Calculations on the second transition state in the aqueous cleavage of the Ga-As bond of Ga(OH)2(H2O)-AsH2 (a cluster model of GaAs) by HF (no further explicit waters, etchant at 1 mol/L, a path on which the metal first binds the new group; at this point: 2 H transfers) with B3LYP-D4/C-PCM yield a Ga-As distance (bond to the leaving group) of 2.440 Å and a magnitude of the imaginary frequency of 1216 cm-1.